DFT results

Si0.92Ca0.08O0.33N1.06 glass by r2SCAN+rVV10 (remark: a learned potential made the glass) -> mean Born charge (Ca) 2.46 e, mean Born charge (N) -2.36 e, mean Born charge (O) -2.01 e, mean Born charge (Si) 3.23 e
Nb2O5–GeO2 glass (57.5 mol% Nb2O5, 42.5 mol% GeO2) by r2SCAN+rVV10 (remark: a learned potential made the glass) -> mean Born charge (Ge) 3.88 e, mean Born charge (Nb) 6.03 e, mean Born charge (O) -2.30 e
TiO2–BaO–Nb2O5 glass (45 mol% TiO2, 36.7 mol% BaO, 18.3 mol% Nb2O5) by r2SCAN+rVV10 (remark: a learned potential made the glass) -> mean Born charge (Ba) 2.91 e, mean Born charge (Nb) 5.32 e, mean Born charge (O) -2.32 e, mean Born charge (Ti) 4.47 e
Al2O3–MgO glass (57.5 mol% Al2O3, 42.5 mol% MgO) by r2SCAN+rVV10 (remark: a learned potential made the glass) -> mean Born charge (Al) 2.64 e, mean Born charge (Mg) 2.01 e, mean Born charge (O) -1.81 e
B2O3–SiO2 glass (34.2 mol% B2O3, 65.8 mol% SiO2) by r2SCAN+rVV10 (remark: a learned potential made the glass) -> mean Born charge (B) 2.22 e, mean Born charge (O) -1.56 e, mean Born charge (Si) 3.24 e
Ta2O5–Al2O3–ZrO2–BaO glass (48 mol% Ta2O5, 14.6 mol% Al2O3, 29.3 mol% ZrO2, 8.1 mol% BaO) by r2SCAN+rVV10 (remark: a learned potential made the glass) -> mean Born charge (Al) 3.20 e, mean Born charge (Ba) 2.91 e, mean Born charge (O) -2.37 e, mean Born charge (Ta) 5.75 e, mean Born charge (Zr) 5.39 e
Ge14As26S60 glass (at.%) by r2SCAN+rVV10 (remark: a learned potential made the glass) -> mean Born charge (As) 1.57 e, mean Born charge (Ge) 2.58 e, mean Born charge (S) -1.29 e
Al2O3–La2O3–SrO glass (59.1 mol% Al2O3, 22.7 mol% La2O3, 18.2 mol% SrO) by r2SCAN+rVV10 (remark: a learned potential made the glass) -> mean Born charge (Al) 2.64 e, mean Born charge (La) 3.91 e, mean Born charge (O) -2.03 e, mean Born charge (Sr) 2.49 e